{"compound": "antifluorite Mg2Sn", "space_group": "Fm-3m", "system": "on the lattice of Mg2Pb", "method": "DFT-PBEsol", "density of states within about 0.2 eV of the Fermi energy [states/eV per atom]": 0.091}
{"compound": "IrRhPt₂", "space_group": "P3m1", "method": "PET-OMat-S (machine-learned potential)", "remark": "without LO-TO splitting", "highest Γ-point phonon frequency [1/cm]": 215}
{"compound": "C15 ScAl2", "space_group": "Fd-3m", "method": "DFT-PBEsol", "Poisson's ratio (Voigt–Reuss–Hill average)": 0.183, "longitudinal sound velocity vl (polycrystalline) [km/s]": 7.899, "polycrystalline transverse sound velocity [km/s]": 4.921, "Debye temperature from elastic constants [K]": 618.4}
{"compound": "InB₃P₄", "space_group": "P4̄3m", "method": "BLYP", "remark": "doubtful: the gap is so narrow that the bands may be inverted", "directionally averaged hole effective mass (harmonic mean) [mₑ]": 0.285}